DFT results

Task: estimate the HSE06 result for interstitial O atom in the vicinity of the a-SiO₂/a-InGaZnO₄ interface (at a depth of 3.0 Å in amorphous InGaZnO₄ from interface 2, bonded to 1 In + 1 O for q = +1 and to 3 In for q = -2) (remark: one site in one model; the glass itself may hold the carrier; includes a wider rearrangement of the stack; not converged with the cell's size; its depth differs with its charge; this method missed its lab check).
Answer: transition level above valence band of amorphous InGaZnO4 (0/-2) 2.33 eV, transition level below conduction band of amorphous InGaZnO4 (0/-2) 0.30 eV, transition level above valence band of amorphous SiO2 (0/-2) 3.49 eV and transition level below conduction band of amorphous SiO2 (0/-2) 3.98 eV